Calculated properties

TS2 (aqueous Si–O cleavage by OH⁻, Si(OH)2F-OSiH3 cluster model of SiO2), 1 further explicit water, etchant at 1 mol/L, associative path; at this point: Si-O breaks by ωB97M-V/SMD//B3LYP-D4 => Si-O Wiberg bond order (bond to the leaving group) 0.18, intrinsic atomic orbital charge on the central Si 1.96 e, intrinsic atomic orbital charge on the leaving O -1.08 e
second transition state in the aqueous cleavage of the Si-O bond of Si(OH)3-OSiF3 (a cluster model of SiO2) by acid hydrolysis with H3O⁺, 3 further explicit waters, etchant at 1 mol/L, associative path; at this point: Si-O breaks and H transfer by ωB97M-V/SMD//B3LYP-D4 => Si-O Wiberg bond order (bond to the leaving group) 0.34, intrinsic atomic orbital charge on the central Si 1.91 e, intrinsic atomic orbital charge on the leaving O -0.91 e